Simulation summary

Formula; Case; Method; Nearest-neighbour distance from adsorbate Al to surface Al [Å]; Smallest bond length between Al of the adsorbate and Ta of the surface [Å]; Smallest bond length between C of the adsorbate and Al of the surface [Å]; Smallest bond length between Cl of the adsorbate and Al of the surface [Å]; Longest intra-adsorbate Al-C bond length [Å]; Intra-adsorbate Al–Cl bond length [Å]
Al(CH3)2Cl adsorbate on the Al termination of Al3Ta(110) with an existing N(CH3)2 adlayer (3.6 N(CH3)2 nm⁻²); periodic surface cell of 1.4 square nanometres; rev-vdW-DF2; 2.67; 2.80; 2.24; 2.41; 2.24; 2.47